Simulation summary

[RPBE on r2SCAN geometries] TiSi [Pnma], vacancy-mediated migration of Bi, replacing silicon, paired with a silicon vacancy, with b < c < a (remark: not checked against measurements): solute-vacancy binding energy (positive if they attract) = 1.26 eV